First-principles data

| Formula | Space group | Case | Theory | Remark | Result |
|---|---|---|---|---|---|
| hexagonal SrPdAs | P6₃/mmc | r2SCAN structure | HSE06 | - | ⟨v_F⟩ 9.67 ×10⁵ m/s |
| otherwise H-covered Si(110) | - | reaction BH3(g) → BH2* + H* (dissociative adsorption) at two top atoms that surface each other across a trough (bare Si and bare Si), 1.25 nm² cell | r2SCAN+rVV10 | this method missed its lab check on barriers; no saddle was found | E_a (relative to the path's starting point) 0.00 eV |
| N₂_ad → 2 N_ad step on the Si-terminated PtSi(011) slab (bulk cell with b < a < c) | - | - | optB88-vdW//rev-vdW-DF2 | not checked against measurements; the surface itself rearranges | reaction energy with each species adsorbed separately 1.36 eV |
| Ga₂O₃ (amorphous) | - | Ga atom (neighbours O at 1.91, 1.91, 1.93 and 2.00 Å; nearest metal Ga at 2.92 Å; 1.89 Å from the defect) with the most spin in its sphere at an O vacancy (charge +1; the missing O was bonded to 3 Ga; nearest metals Ga at 1.7 Å, Ga at 1.9 Å, Ga at 2.4 Å, Ga at 3.3 Å and Ga at 3.6 Å) | LAK on r2SCAN geometries | a learned potential made the glass; this form is never the stable one in HSE06 | local s spin magnetization inside the PAW sphere 0.055 electrons; l = 1 projected spin population in the atom's PAW augmentation sphere 0.049 electrons; atomic d spin population ρ_d within the PAW radius 0.009 electrons |
| amorphous phase of As₂Se₃ | - | reaction As-As + H2O → As-OH + H-As of one molecule with one As-As bond, at one 2.57 Å bond picked as typical, with the attacked As bonded to 2 Se and 1 As, and the leaving As to 2 Se and 1 As at angles of 96° and 97° to the bond | r2SCAN on r2SCAN+rVV10 geometries | barely checked against measurements; a learned potential made the glass; probably about 0.2 eV too low, to judge by coupled cluster on molecules; the highest of 2 saddles; a higher saddle may lie on the way | transition-state energy relative to the gas-phase molecule and pristine glass 2.18 eV; activation barrier ΔE‡ referenced to the molecule's most stable precursor state at the bond 2.23 eV |
| amorphous InGaZnO4 of low density (5.53 g/cm³) | - | O atom (neighbours Zn at 1.95 Å (which has 5 O), Zn at 1.97 Å (4 O), In at 2.11 Å (6 O), Zn at 2.30 Å (4 O); 2.5 Å from the defect) at interstitial H (charge -1; as H on metal; nearest metals Zn at 1.7 Å, In at 1.9 Å, Zn at 3.0 Å, Ga at 3.3 Å and Ga at 3.5 Å) | HSE06 on r2SCAN geometries | such values missed their lab check; a learned potential made the glass; usually not the lowest form at this charge; the sign means little, as η is near 1 | nuclear quadrupole coupling constant C_Q of ¹⁷O -2.65 MHz; asymmetry parameter η of the electric field gradient tensor 0.93 |
| amorphous In-Ga mixed oxide with a molar In-to-Ga ratio of 2:1 | - | O atom (bonded to 2 In and 1 Ga; 3.40 Å from the defect) at an O vacancy holding two H (charge +2; as one H on metal and a hydroxyl; the missing O was bonded to 3 In and 1 Ga; nearest metals In at 2.1 Å, Ga at 2.1 Å, In at 2.4 Å, In at 2.6 Å and In at 3.3 Å) | HSE06 on r2SCAN geometries | such values missed their lab check; a learned potential made the glass | nuclear quadrupole coupling constant C_Q of ¹⁷O 4.42 MHz |
| added Cs atom in a-SiN:H (H content 20 at.%) | - | charge +1, Fermi level at mid-gap, mean over cells' lowest sites | HSE06 on r2SCAN geometries | not checked against measurements; the glass is a bond-switching model; the glass settled further in some cells; the guest binds to a flaw of the glass in some cells | incorporation energy relative to an isolated Cs atom -1.33 eV |
| unsupported 8-cation-layer (011) slab cleaved from ferroelectric o-ZrO₂ (Pca21) | - | polar axis c, with 1 × (O added as a peroxide) on each face per 38 Å² cell, faces named by its polarization as cut | r2SCAN+rVV10 | not checked against measurements; the film left that phase as it relaxed, and what it became depends on the search | effective coordination number CN_eff for cation plane 7, starting from the surface with positive polarization charge 6.9; effective coordination number CN_eff for cation plane 8, starting from the surface with positive polarization charge 5.8 |
| H_i defect in amorphous In-Ga-Zn oxide, cation ratio In:Ga:Zn = 3:2:1 | - | 174-atom sample no. 1 | HSE06 + transition-state theory with r2SCAN prefactors | a learned potential made the glass; the activation energy is too high, to judge by measurements | Arrhenius activation energy of the defect diffusivity (q = +1, 100–400 °C) 1.23 eV; lg(D_0 / cm² s⁻¹), charge state +1, Arrhenius fit over 100–400 °C -1.4 |
| RuO₄ adsorbed on hydroxylated m-HfO₂(1̄11), 2.3 terminal + 2.3 bridging OH nm⁻² | - | coverage 0.76 per nm², intact | HSE06-D3//r2SCAN+rVV10 | not checked against measurements | adsorption energy (negative if bound) -1.19 eV |
| interstitial C at the asymmetric 64° grain boundary (8 -9 1 12)/(3 2 -5 -18) in hcp Ru | - | site ranked 89 of 106 from the most stable by a learned potential, 0.8 solute atoms per nm² | LAK + Landauer transport | the same calculation in r2SCAN missed its lab check on pure metals' clean boundaries | ΔRA relative to the clean boundary 0.061 fΩ m²; AR 0.759 fΩ m²; average electron reflection coefficient, incident from the (8 9̄ 1 12) grain 55.9 %; average electron reflection coefficient, incident from the (3 2 5̄ 1̄8) grain 57.7 %; Landauer conductance per unit area 0.7482 ×10¹⁵ S/m² |
| rearranged variant of OH/a-SiO₂ after 1.4 Cl-for-OH substitutions per nm² | - | reaction OH(surface) + 1/2 Cl2(g) → Cl(surface) + 1/2 O2(g) + 1/2 H2(g), 1.45 nm² cell | RPBE//r2SCAN+rVV10 | not checked against measurements; one patch of a glass that a learned potential made | mean differential reaction energy over the range from zero to this coverage 1.58 eV |
| amorphous In-Ga-Zn oxide (In:Ga:Zn = 2:3:1) | - | In atom (bonded to 5 O at 2.04 to 2.33 Å), defect-free, quenched sample 2 | r2SCAN | such values missed their lab check, which had only other elements; a learned potential made the glass | ¹¹⁵In NMR quadrupolar coupling parameter C_Q -216 MHz; asymmetry parameter η of the electric field gradient tensor 0.24 |
| gas-phase dissociative electron attachment e⁻ + TiCp(OH)2 → TiCp(OH) + OH⁻ | - | - | B2GP-PLYP-D3(BJ)//ωB97X-D3(BJ) | not checked against measurements | thermodynamic threshold (T = 0 K) 3.13 eV |
| magnesium- and titanium-codoped wurtzite AlN, with 16.7% and 16.7% of cation sites occupied, respectively | - | (0001) film at 0% biaxial strain, one quasi-random Al32Mg8Ti8N48 cell | PBEsol | not checked against measurements | low-frequency dielectric constant for E ⊥ c, clamped cell 9.97; low-frequency dielectric constant for E ∥ c, clamped cell 12.60 |
| amorphous In-Zn mixed oxide with a molar In-to-Zn ratio of 1:1 | - | Zn atom (bonded to 5 O; to 4 O without the defect; 3.91 Å from the defect) at an O vacancy (charge 0; the missing O was bonded to 2 In and 1 Zn; nearest metals In at 1.7 Å, Zn at 1.7 Å, In at 1.8 Å, Zn at 3.4 Å and Zn at 3.5 Å) | HSE06 on r2SCAN geometries | such values missed their lab check; a learned potential made the glass | C_Q(⁶⁷Zn) -35.3 MHz |
| amorphous In-Ga mixed oxide with a molar In-to-Ga ratio of 3:1 | - | O atom (neighbours In at 2.06 Å (which has 5 O), In at 2.16 Å (6 O), In at 2.19 Å (6 O), In at 2.32 Å (6 O)), defect-free, quenched sample 2, 1 eV broadening, energy scale calibrated to ZnO's measured peak | LAK with a full core hole on r2SCAN geometries | such values missed their lab check; a learned potential made the glass | onset energy of the oxygen K-edge NEXAFS spectrum at the 0.25 Mb level 531.52 eV; O K-edge absorption centroid position in the 528–548 eV window 538.60 eV; O K-edge XAS peak position (1st of 3 peaks) 533.4 eV; absorption peak position E_peak at the O K edge (peak 2 of 3) 538.0 eV; energy of the 3rd of 3 absorption maxima at the oxygen K edge 540.3 eV |
| amorphous In-Zn mixed oxide with a molar In-to-Zn ratio of 1:3 | - | O atom (bonded to 1 In and 3 Zn; 3.05 Å from the defect) (the higher in coupling of 2 such) at an O vacancy (charge 0; the missing O was bonded to 1 In and 3 Zn; nearest metals Zn at 1.4 Å, Zn at 1.8 Å, In at 2.0 Å, Zn at 2.5 Å and Zn at 3.1 Å) | r2SCAN | such values missed their lab check; a learned potential made the glass; the structure isn't a minimum in HSE06 | nuclear quadrupole coupling constant C_Q of ¹⁷O 2.07 MHz; asymmetry parameter η of the electric field gradient tensor 0.54 |
| substrate-free cubic CeO₂ film (Fm-3m fluorite phase, (100) orientation, 8 cation layers) | - | bare | one-shot HSE06 on r2SCAN+rVV10 orbitals and geometries | this method missed its lab check; the k-mesh can miss a band edge | depth of the bulk valence band maximum below the average of the two surface vacuum levels 8.12 eV |
| gas-phase reaction CuEt → CuH + C2H4 | - | - | transition-state theory on r2SCAN-D4//PBE0-D3(BJ) | not checked against measurements | log10[k∞(200 °C)/s⁻¹] -6.0; log10[k∞(300 °C)/s⁻¹] -2.7; log10[k∞(400 °C)/s⁻¹] -0.4 |
| free-standing brookite TiO₂ nanosheet with (010) faces and 3 cation layers | - | indexed on a 9.2 × 5.4 × 5.1 Å cell, bare | one-shot HSE06 on r2SCAN+rVV10 orbitals and geometries | not checked against measurements; one-shot gaps come out too wide in this compound; the k-mesh can miss a band edge | E_vac − E_CBM(bulk) averaged over both faces 3.78 eV |
| amorphous Ga-Zn mixed oxide with a molar Ga-to-Zn ratio of 1:5 | - | Zn atom (bonded to 4 O; 3.09 Å from the defect) at interstitial H (charge -1; as a hydroxyl; nearest metals Ga at 2.4 Å, Zn at 2.5 Å, Zn at 2.5 Å, Zn at 2.6 Å and Zn at 3.0 Å) | LAK on r2SCAN geometries | such values missed their lab check; a learned potential made the glass; it may ionize in a larger cell; metals trap two of the electrons, and in HSE06 such forms are almost never as stable as charge +1; includes a lasting rearrangement of the glass; the sign means little, as η is near 1 | C_Q(⁶⁷Zn) -20.9 MHz |
| Ruddlesden-Popper Sr2TiO4 | - | (001) film clamped to the lattice of LaNiO3, space group I4/mmm, the ideal Ruddlesden-Popper cell's axes a ≤ b | PBEsol | not checked against measurements | length of lattice vector a 3.796 Å; cell parameter along the b axis 3.796 Å; unit-cell edge length c 12.668 Å; V_f.u. 91.25 Å^3; mean bridging-anion bond angle between neighbouring octahedra 180.0 ° |